DFT results

formula & symmetry & method & volume per atom [Å^3/atom] \\
\hline
ZnBeS2 & R3m & r²SCAN+rVV10 & 16.9 \\
SrCo$_{2}$H$_{6}$ & Pmma & r²SCAN & 9.0 \\